First-principles data

Calculations on Cd3SSeTe (P1) (Cm order with 71% unlike pairs) with PET-OMat-S (machine-learned potential) yield a cell volume per atom of 31 Å3/atom.
Calculations on Be2ZnF6 (C222) (+2.4% biaxial strain in the (001) plane, other dimensions held) with DFT (PBEsol) yield an effective mass of electrons of 0.81 m₀.
Calculations on TaPb2ScO6 (Pmm2) with optB88-vdW yield a calculated direct gap E_g,dir of 2.836 eV.
Calculations on AlZnCuAs2 (Pmmm) with DFT (PBE) yield a ΔH_f of 0.2 eV per atom.